Calculated properties

crystal  space group  case  theory  remark  result
wolframite-type GaTaO4  -  -  PBEsol  without LO-TO splitting  top optical phonon 821 cm⁻¹
NiAgB2Cl8  P-3m1, trigonal  -  MGGAC  -  spin polarisation near the Fermi level -99.98 %; largest spin moment on one atom 0.962 μB
C6H4BClF3AsO2  C2/c, monoclinic  -  r2SCAN+D3(BJ)-ATM  -  volume 14 Å³ per atom
AsSe  P21/c  -  r2SCAN+D3(BJ)  -  shortest distance from As to its first shell of neighbours 2.381 Å; longest distance from As to its first shell of neighbours 2.587 Å
intermetallic Au4Ag3In3Sn2  R3m, rhombohedral  -  r2SCAN  -  energy of formation -0.1 eV per atom
intermetallic Pt2NiCuAl6  P3m1, trigonal  -  r2SCAN  -  energy of formation -0.8 eV per atom
CaSiF6  R-3, rhombohedral  +2% uniaxial strain along [0001]  WC  -  theoretical smallest direct gap 7.687 eV
hafnium zirconium titanium germanide HfZr3Ti4Ge4  Amm2, orthorhombic  -3.6% biaxial strain in the (010) plane, other dimensions held  PET-OMat-S (machine-learned potential)  -  energy relative to the unstrained cell 51.81 meV/atom; mean in-plane stress, positive in tension -14.03 GPa
C5H8S3  C2/c  -  PET-OMAD-S+D3(BJ) (machine-learned potential)  -  volume 11 Å³ per atom
InGa4P2Sb3  Imm2  -  PET-MAD-S 1.6 (machine-learned potential)  -  elastic Debye temperature 279.4 K
copper sulfide Cu4S  P-42_1c, tetragonal  -  HISS  -  theoretical band gap 0.0 eV
Mg8SeTe7  Pmm2  -  r2SCAN  -  density 3.705 g/cm³; mean distance to the nearest neighbour 2.741 Å; lattice constant a 4.524 Å; lattice constant b 9.056 Å; lattice constant c 12.76 Å; mean distance from the Mg site to its 4 nearest neighbours 2.770 Å
intermetallic Co2Ga3  P-3m1, trigonal  -  SevenNet-0 (machine-learned potential)  -  lowest optical phonon at the zone centre (negative if imaginary) 114.9 cm⁻¹
intermetallic Ti2NbGa2  P4/mbm, tetragonal  -  BLYP  -  density of states within about 0.2 eV of the Fermi level 0.989 states/eV per atom
TiFe6Ge4Si2  P6/mmm, hexagonal  +3% uniaxial strain along [1-100]  PBEsol+DMFT  -  largest lasting moment of a d shell in the paramagnet 0.927 μB; largest instantaneous moment of a d shell 1.884 μB; mass enhancement of the quasiparticles 2.178
InB3N3P  Amm2, orthorhombic  -  vdW-DF3-opt2  -  density of states within about 0.2 eV of the Fermi level 0.324 states/eV per atom